Calculated properties

* La2RhAs2 (P63/mmc): r2SCAN meta-GGA atomic volume 25 Å^3/atom
* orthorhombic Ag1 Sn1 Te2 (Pmmn, orthorhombic): r2SCAN meta-GGA atomic volume 28 Å^3/atom
* monoclinic Ag1 Au1 Br3 Cl1 (Cc, monoclinic), nonmagnetic calculation: r2SCAN+rVV10 atomic volume 27 Å^3/atom
* tetragonal As1 Fe1 Ti1 (I4/mmm, tetragonal): r2SCAN meta-GGA atomic volume 14 Å^3/atom
* cubic Mo1 Pa2 U1 (Fm-3m, cubic): DFT (PBE) atomic volume 21 Å^3/atom
* tetragonal Cs1 I5 La2 (I4/mcm, tetragonal): HSE06+D3 atomic volume 37 Å^3/atom
* hexagonal Ga2 Ru3 Sr1 (P6/mmm, hexagonal): r2SCAN meta-GGA atomic volume 18 Å^3/atom
* triclinic Bi3 Cu3 O8 Tl4 (P1, triclinic): r2SCAN+rVV10 atomic volume 19 Å^3/atom